Calculated properties

| crystal | space group | functional | hyperbolic bandwidth [eV] | avg. Im ε_inter for λ from 800 to 2500 nm |
|---|---|---|---|---|
| Pd2Rh3Nb3 | Pmmm, #47 | r²SCAN | 0.00 | 57 |
| C36 TaZn2 | P63/mmc | r²SCAN | 0.00 | 45 |